Simulation summary

amorphous phosphosilicate with a 1:8 phosphorus-to-silicon atom ratio (represented by Si32P4O74), reaction P=O + NH3 → P(NH2)-OH of one molecule with one P=O bond, at one 1.45 Å bond picked for a low transition state and for a low product, with the attacked P bonded to 4 O, and the double bond's O to 1 P
functional: r2SCAN on r2SCAN+rVV10 geometries
remark: barely checked against measurements; the glass is a bond-switching model; probably about 0.2 eV too low, to judge by coupled cluster on molecules
E(TS) − E(free molecule) − E(empty glass): 1.49 eV